DFT results

[rev-vdW-DF2] Bi2 Cs1 Rb1 S4 (space group C2, monoclinic), +3.6% shear strain between [100] and [010]: strain energy per atom = 1.218 meV/atom, shearing stress (τ) = 0.313 GPa
[PET-OMat-S (machine-learned potential)] LiSrAs (space group P-6m2): minimum optical phonon frequency ω_min at the Γ point (imaginary modes negative) = 83.46 cm^-1
[LDA] Al7P3As3Sb (space group R3m), on the lattice of Ga7P3As3Sb: theoretical band gap = 0.16 eV
[HSE06] PdAg5 (space group Cmmm), +2.4% biaxial strain in the (100) plane: minimum optical phonon frequency ω_min at the Γ point (imaginary modes negative) = 77.98 cm^-1
[optB88-vdW] LiNbO3-type zinc metatitanate: V/N = 10.5 Å³ per atom
[HSE06] Mo1 Zn4 Zr1 (space group F-43m, cubic), -0.5% biaxial strain in the (111) plane: density of states N(E) averaged over approximately EF ± 0.2 eV = 0.325 states/eV per atom, strain energy per atom = 0.663 meV/atom, mean biaxial stress (tension positive) = -1.456 GPa
[LDA] Hf2S (dihafnium sulfide) (space group P63/mmc, hexagonal), +2.4% uniaxial strain along [11-20]: V/N = 18.6 Å³ per atom
[HSE06] Al1 As2 Ga3 In1 Sb3 (space group Cm, monoclinic), at 6 GPa: maximum distance from In to its first-shell neighbors = 2.721 Å, relative volume change = -8.258 %
[GAM] Al1 As2 In3 Sb2 (space group Pmm2, orthorhombic): E_f = 0.04 eV atom⁻¹
[r²SCAN] Al2WO6 (space group P-31m): E_f = -2.83 eV atom⁻¹
[PET-OMat-S (machine-learned potential)] kesterite Ag2ZnSiS4, +1.6% uniaxial strain along [110], other dimensions held: minimum optical phonon frequency ω_min at the Γ point (imaginary modes negative) = 34.23 cm^-1
[PET-OMat-S (machine-learned potential)] InTi2Mo (space group P4/mmm): V/N = 17.7 Å³ per atom
[r²SCAN] As2 Cd1 Cu1 Hg1 O8 (space group P1, triclinic) (remark: doubtful): harmonic average of the effective mass of holes over crystal directions = 2.485 m_0
[HSE06] Ba1 In1 Ir1 Zn1 (space group R3m, rhombohedral): theoretical band gap = 0.00 eV
[LDA] La2Ge2Se (space group R-3m), at 2 GPa: density of states N(E) averaged over approximately EF ± 0.2 eV = 0.349 states/eV per atom
[r²SCAN] Al1 La1 Li2 O4 (space group I-42m, tetragonal): E_f = -2.99 eV atom⁻¹